CdAgSbS4 (#82) by PBEsol -> mean electron effective mass 0.22 electron masses
TiHf2GeO8 (#65) by HSE06 (remark: doubtful: it includes the strain energy of another functional's geometry) -> formation energy -3.0 eV per atom